Simulation summary

GGA-PBEsol run on Co₂Si (#139) finished: density of states within about 0.4 eV of the Fermi energy = 0.978 states/eV per atom, spin polarization near the Fermi level = -39.94 %, largest on-site spin moment = 0.750 μB
GGA-PBEsol run on HfNbSi₂O₈ (#3) (remark: doubtful) finished: density of states within about 0.4 eV of the Fermi energy = 0.308 states/eV per atom
DFT-LDA run on Pt2SSe3 (P21/m), -1.5% uniaxial strain along [001] finished: density of states within about 0.4 eV of the Fermi energy = 0.234 states/eV per atom
r²SCAN+rVV10 run on MoReS3Se (P-6m2), +3% biaxial strain in the (0001) plane finished: density of states within about 0.4 eV of the Fermi energy = 0.486 states/eV per atom
RPBE run on Hf3ZrTi2N6 (Pm), +1.5% biaxial strain in the (001) plane finished: density of states within about 0.4 eV of the Fermi energy = 0.373 states/eV per atom
RPBE run on HfTaC₂ (#8) finished: density of states within about 0.4 eV of the Fermi energy = 0.255 states/eV per atom
GGA-PBEsol run on SrFeCO₂ (#123), NM calculation finished: density of states within about 0.4 eV of the Fermi energy = 0.861 states/eV per atom
GGA-PBE run on FeZn13 (C2/m) finished: density of states within about 0.4 eV of the Fermi energy = 0.312 states/eV per atom, spin polarization near the Fermi level = -14.34 %, largest on-site spin moment = 0.831 μB
GGA-PBE run on CoFe (#74) finished: density of states within about 0.4 eV of the Fermi energy = 1.355 states/eV per atom, spin polarization near the Fermi level = -11.23 %, largest on-site spin moment = 2.307 μB; vs observed: CoFe (ordered CsCl type, Pm-3m): ordered moment 3.05 μB (for Fe, approximate)
DFT-LDA run on InAl₅N₅P (#156) finished: density of states within about 0.4 eV of the Fermi energy = 0.056 states/eV per atom
GGA-PBE run on V13Cu3 (P4/mmm) finished: density of states within about 0.4 eV of the Fermi energy = 1.224 states/eV per atom
rev-vdW-DF2 run on Mo₄S₅SeTe₂ (#156), under 3 GPa pressure (remark: doubtful) finished: density of states within about 0.4 eV of the Fermi energy = 0.116 states/eV per atom